Calculated properties

the reaction Nb(cyclo[CCHCHCHCH])(CO)4* → Nb(CO)4* + cyclo[CCHCHCHCH]* on Si-terminated NbSi2(10-12) by rev-vdW-DF2 → Nb-C bond length in the transition state (breaking bond) 3.25 Å, ν‡ (magnitude of the imaginary frequency, fixed slab) 32 cm^-1, net Bader charge of the adsorbate at the transition state -1.17 e, ZPE correction to the forward barrier -0.07 eV